Computed values

Compound; Theory; Total energy change from the initial state [eV]
Si: silicon with 2 C and 1 H added, and 2 Si removed, in charge state +1, structure e3cf6d; PBEsol; -0.07